rev-vdW-DF2 run on reaction Ru(CH2CHCHCH2)(PhEt)* → Ru(CH2CHCHCH2)* + PhEt* on Ru(10-15) precovered with 11.8 H per nm², 1.69 nm² cell, PhEt: ethylbenzene finished: Ru-C distance in the transition state (breaking bond) = 2.40 Å, magnitude of the transition state's imaginary frequency (rigid slab) = 108 cm-1, net Bader charge on the adsorbate in the transition state = -0.34 e, zero-point correction to the forward barrier = -0.02 eV